{"compound": "FeCr3Ti2", "space_group": "R-3m", "method": "r2SCAN", "net magnetic moment μ [μB/atom]": 0.33}
{"compound": "Y3CSe", "space_group": "C2/c", "method": "r2SCAN", "net magnetic moment μ [μB/atom]": 0.04}
{"compound": "V2NpPoO8", "space_group": "Imm2", "method": "r2SCAN", "net magnetic moment μ [μB/atom]": 0.42}
{"compound": "PuPaK2O6", "space_group": "P4/mmm", "method": "r2SCAN+U", "net magnetic moment μ [μB/atom]": 0.00}